## La4Ge2SSe (space group Cmmm), at 0.5 GPa
AM05 results
density of states within about 0.2 eV of the Fermi energy: 0.299 states/eV per atom

## Li2TlGaSe4 (space group I-42m)
PBEsol results
m_e*: 0.13 m_e

## ordered Mg0.2Zn0.8Se0.8Te0.2 (space group R3m)
HSE06 results
computed minimum direct energy gap: 1.364 eV

## AsOF (space group P2_1), biaxial ε_∥ = -1%, (010) plane
AK13 results
computed minimum direct energy gap: 5.301 eV